First-principles data

At the PBE+U level, monoclinic Cu4V3SbO8 (space group C2/m, monoclinic) shows a formation energy of -1.6 eV/atom.